Crystal, Symmetry, Method, Average volume per atom [Å^3/atom]
HfGeSi, "Cmcm, no. 63", r2SCAN, 17.0
KCuH2, "I4/mcm, no. 140", r²SCAN+rVV10, 15.1
Nb2NClF6, "Pma2, no. 28", r²SCAN+D4, 17.1
NaSn2P2, "R-3m, no. 166", r2SCAN, 24.1
TlLaMo2O8, P4/nnc, r2SCAN, 16.2
Nb5Pt3, Pmn21, r2SCAN, 16.9
Hg3SiS2F6, "P-3m1, no. 164", vdW-DF-cx, 17.9
TlTaBr8, "P-1, no. 2", r²SCAN+rVV10, 31.0